Calculated properties

elementary step CHCCHC* → 2CHC* on the Cu(111) surface; harmonic transition-state theory on rev-vdW-DF2 (remark: this method missed its lab check on barriers); log10 kf(200 °C) in s⁻¹: 3.3; log10 kf(300 °C) in s⁻¹: 5.2; log10 kf(400 °C) in s⁻¹: 6.5; log10(k_rev/s⁻¹) at 300 °C, per site at unit coverages: 6.5
Ru cluster with 3 atoms on Ru(0001), lowest form found, unreacted with the surface; r²SCAN+rVV10 (remark: this method missed its lab check); energy gain per atom on clustering of isolated adatoms (positive if clustering is favorable): 0.33 eV; energy cost of splitting off one atom as an isolated adatom: 0.76 eV; formation energy per metal atom (reference: bulk metal): 1.08 eV; Eb/n relative to isolated gas-phase atoms (positive = bound): 5.59 eV